1. first transition state in the aqueous cleavage of the Si-Si bond of SiH2(OH)-SiH3 (a cluster model of silicon) by OH⁻ with N(CH3)4⁺, 3 further explicit waters, etchant at 1 mol/L, its parts already together, associative path; at this point: Si-O forms: ωB97M-V/SMD//B3LYP-D4 Wiberg bond order (WBO) of the silicon–silicon bond to the leaving group 0.95, charge of the central Si in Knizia's intrinsic atomic orbital scheme 0.86 e, charge of the departing Si atom in the intrinsic atomic orbital basis 0.33 e, forming-bond Si–O Wiberg index 0.15
2. the second transition state in the aqueous cleavage of the Si-Si bond of Si(SiH3)(OH)2-SiH3 (a cluster model of silicon) by F⁻, 6 further explicit waters, etchant at 1 mol/L, associative path; at this point: Si-Si breaks: ωB97M-V/SMD//B3LYP-D4 Wiberg bond order (WBO) of the silicon–silicon bond to the leaving group 0.24, charge of the central Si in Knizia's intrinsic atomic orbital scheme 1.48 e, charge of the departing Si atom in the intrinsic atomic orbital basis -0.23 e
3. intermediate in the aqueous oxidation of the Si-Si bond of SiH(NH2)2-SiH3 (a cluster model of silicon-rich nitride) by HO2⁻, 3 further explicit waters, etchant at 1 mol/L, multistep oxidation; at this point: adduct: ωB97M-V/SMD//B3LYP-D4 Wiberg bond order (WBO) of the silicon–silicon bond to the leaving group 0.87, charge of the central Si in Knizia's intrinsic atomic orbital scheme 1.14 e, charge of the departing Si atom in the intrinsic atomic orbital basis 0.26 e, Wiberg bond index of the newly formed Si–O bond 0.38
4. second transition state in the aqueous cleavage of the Si-Si bond of Si(SiH3)2F-SiH3 (a cluster model of silicon) by OH⁻ with N(CH3)4⁺, 3 further explicit waters, etchant at 1 mol/L, its parts already together, associative path; at this point: Si-Si breaks and H transfer: ωB97M-V/SMD//B3LYP-D4 Wiberg bond order (WBO) of the silicon–silicon bond to the leaving group 0.07, charge of the central Si in Knizia's intrinsic atomic orbital scheme 1.10 e, charge of the departing Si atom in the intrinsic atomic orbital basis -0.28 e
5. intermediate in the aqueous cleavage of the Si-Si bond of SiH(OSiH3)2-SiH3 (a cluster model of silicon's native oxide) by HF with H3O⁺, 3 further explicit waters, etchant at 1 mol/L, its parts already together, associative path; at this point: adduct: ωB97M-V/SMD//B3LYP-D4 Wiberg bond order (WBO) of the silicon–silicon bond to the leaving group 0.93, charge of the central Si in Knizia's intrinsic atomic orbital scheme 1.22 e, charge of the departing Si atom in the intrinsic atomic orbital basis 0.32 e, Wiberg bond index of the newly formed Si–F bond 0.34
6. intermediate of HO2⁻-mediated oxidation of the Si–Si bond of SiH2(SiH3)–SiH3, a cluster model of silicon, in water, 1 further explicit water, etchant at 1 mol/L, multistep oxidation; at this point: with the bond whole: ωB97M-V/SMD//B3LYP-D4 Wiberg bond order (WBO) of the silicon–silicon bond to the leaving group 0.91, charge of the central Si in Knizia's intrinsic atomic orbital scheme 0.14 e, charge of the departing Si atom in the intrinsic atomic orbital basis 0.55 e
7. aqueous Si(OH)3-Si(OH)3, before any attack on the bond shown by the dash: ωB97M-V/SMD//B3LYP-D4 Wiberg bond order (WBO) of the silicon–silicon bond to the leaving group 0.81, charge of the central Si in Knizia's intrinsic atomic orbital scheme 1.48 e, charge of the departing Si atom in the intrinsic atomic orbital basis 1.48 e, E(HOMO) -10.017 eV, lowest unoccupied MO energy (orbital may be spatially diffuse) 0.655 eV
8. second transition state in the aqueous cleavage of the Si-Si bond of Si(OH)3-SiH2PH2 (a cluster model of phosphorus-doped silicon) by HF2⁻, 3 further explicit waters, etchant at 1 mol/L, associative path; at this point: Si-Si breaks: ωB97M-V/SMD//B3LYP-D4 Wiberg bond order (WBO) of the silicon–silicon bond to the leaving group 0.26, charge of the central Si in Knizia's intrinsic atomic orbital scheme 1.89 e, charge of the departing Si atom in the intrinsic atomic orbital basis -0.17 e
9. the first transition state in the aqueous cleavage of the Si-Si bond of SiH(SiH3)2-SiH3 (a cluster model of silicon) by HF2⁻, no further explicit waters, etchant at 1 mol/L, direct path with no adduct; at this point: Si-F forms and Si-Si breaks: ωB97M-V/SMD//B3LYP-D4 Wiberg bond order (WBO) of the silicon–silicon bond to the leaving group 0.51, charge of the central Si in Knizia's intrinsic atomic orbital scheme 0.53 e, charge of the departing Si atom in the intrinsic atomic orbital basis -0.06 e, forming-bond Si–F Wiberg index 0.40
10. first transition state in the aqueous cleavage of the Si-Si bond of SiH(OH)-Si on an edge of a ten-atom cage cut from silicon and capped with H, as on a (100) face (a cluster model of silicon) by F⁻ with NH4⁺, 3 further explicit waters, etchant at 1 mol/L, its parts already together, associative path; at this point: Si-F forms: ωB97M-V/SMD//B3LYP-D4 Wiberg bond order (WBO) of the silicon–silicon bond to the leaving group 0.95, charge of the central Si in Knizia's intrinsic atomic orbital scheme 0.76 e, charge of the departing Si atom in the intrinsic atomic orbital basis 0.02 e, forming-bond Si–F Wiberg index 0.14
11. first transition state in the aqueous cleavage of the Si-Si bond of SiF-Si at a corner of a ten-atom cage cut from silicon and capped with H, as on a (111) face (a cluster model of silicon) by water (helped by NH3), 3 further explicit waters, etchant at 1 mol/L, associative path; at this point: Si-O forms and H transfer: ωB97M-V/SMD//B3LYP-D4 Wiberg bond order (WBO) of the silicon–silicon bond to the leaving group 0.80, charge of the central Si in Knizia's intrinsic atomic orbital scheme 0.75 e, charge of the departing Si atom in the intrinsic atomic orbital basis 0.08 e, forming-bond Si–O Wiberg index 0.35
12. second transition state in the aqueous oxidation of the Si-Si bond of SiF3-SiH(SiH3)2 (a cluster model of silicon) by peracetic acid, 3 further explicit waters, etchant at 1 mol/L, multistep oxidation; at this point: 2 Si-O bonds form, Si-Si breaks and O-O breaks: ωB97M-V/SMD//B3LYP-D4 Wiberg bond order (WBO) of the silicon–silicon bond to the leaving group 0.69, charge of the central Si in Knizia's intrinsic atomic orbital scheme 1.75 e, charge of the departing Si atom in the intrinsic atomic orbital basis -0.04 e, forming-bond Si–O Wiberg index 0.04
13. first transition state in the aqueous oxidation of the Si-Si bond of SiH(SiH3)2-SiH3 (a cluster model of silicon) by HO2⁻, 6 further explicit waters, etchant at 1 mol/L, multistep oxidation; at this point: Si-O forms: ωB97M-V/SMD//B3LYP-D4 Wiberg bond order (WBO) of the silicon–silicon bond to the leaving group 0.98, charge of the central Si in Knizia's intrinsic atomic orbital scheme 0.01 e, charge of the departing Si atom in the intrinsic atomic orbital basis 0.46 e
14. the intermediate in the aqueous oxidation of the Si-Si bond of SiF2-Si on an edge of a ten-atom cage cut from silicon and capped with H, as on a (100) face (a cluster model of silicon) by H2O2 with F⁻, 3 further explicit waters, etchant at 1 mol/L, its parts already together, multistep oxidation; at this point: adduct: ωB97M-V/SMD//B3LYP-D4 Wiberg bond order (WBO) of the silicon–silicon bond to the leaving group 0.90, charge of the central Si in Knizia's intrinsic atomic orbital scheme 1.24 e, charge of the departing Si atom in the intrinsic atomic orbital basis -0.04 e